Q: What does ωB97X-D3(BJ) give for gaseous SiCl2I2⁻ (doublet, anion of: dichlorodiiodosilane)?
A: The centre-to-ligand Si–Cl distance is 2.103 Å, the centre-to-ligand Si–I distance is 2.646 Å, the Cl-Si-Cl bond angle is 103 °, the θ(Cl–Si–I) is 100 ° and the I-Si-I bond angle is 148 °.

Q: What does HSE06 on r²SCAN+rVV10 geometries give for (Mg, Ta) co-doped layered hexagonal AlN with 16.7% Mg and 8.33% Ta on the cation sites, layers held flat (clamped to the wurtzite phase's (0001) plane at +3% biaxial strain, one quasi-random Al36Mg8Ta4N48 cell) (remark: this method missed its lab check)?
A: The calculated Eg (counting any defect levels) is 1.66 eV.